Ni<sub>2</sub>CoTi<sub>3</sub>GeSi<sub>2</sub> (Pm) | DFT-r2SCAN (remark: doubtful: it includes the strain energy of another functional's geometry) | ΔE<sub>mix</sub> vs. P-6 Ti<sub>3</sub>Co<sub>3</sub>GeSi<sub>2</sub> and P-6 Ti<sub>3</sub>Ni<sub>3</sub>GeSi<sub>2</sub> 4.383 meV/atom
Mo<sub>4</sub>Nb<sub>3</sub> (C2/m) | MACE-MPA-0 (machine-learned potential) | enthalpy of formation -0.10 eV per atom
Pd (Fm-3m) | DFT-PBEsol (remark: doubtful) | electronic density of states near the Fermi level (within about 0.4 eV) 1.577 states/eV per atom
Nb<sub>2</sub>CP (P6<sub>3</sub>/mmc), Ta<sub>Nb</sub> center, 1/16 substitution | DFT-r2SCAN | electronic density of states near the Fermi level (within about 0.4 eV) 0.328 states/eV per atom